DFT results

| compound | symmetry | system | theory | remark | electron effective mass m* [m₀] |
|---|---|---|---|---|---|
| monoclinic Li6Pb4TaNbN8 | No. 5 | - | DFT-PBEsol | - | 0.63 |
| tetragonal Na2I3BrF2 | No. 107 | - | r2SCAN+D3(BJ) | - | 1.05 |
| K3Ag2AuAs2 | C2/m | +1.2% biaxial strain in the (001) plane | DFT-PBEsol | - | 0.25 |
| triclinic C8H9NOS | No. 2 | at 3 GPa | HSE06+D3 | doubtful | 3.58 |
| triclinic C6H8Al2O4 | No. 2 | +1% uniaxial strain parallel to [001] | HSE06+D3(BJ) | - | 0.78 |
| rhombohedral potassium lanthanum sulfide (KLaS2) | No. 166 | - | DFT-PBEsol | - | 0.67 |
| tetragonal Ga5PAs2Sb2 | No. 119 | - | DFT-r2SCAN | - | 0.04 |
| C16H12O2Se9 | P-1 | on the lattice of C16H12O2S9 | HSE06+D3(BJ) | - | 6.19 |
| cubic xenon (Xe) | No. 229 | [001], [110] shear strain component = +1.2% | r2SCAN+D3(BJ) | - | 0.41 |
| rhombohedral Rb5LiSbAs | No. 160 | - | LAK | - | 0.18 |
| monoclinic Ti4PdPtNi2Si4 | No. 6 | lattice fixed to that of Hf4PdPtNi2Si4 | TPSS | - | 1.25 |
| rhombohedral CAtN | No. 160 | lattice fixed to that of CIN | DFT (LDA) | doubtful | 0.78 |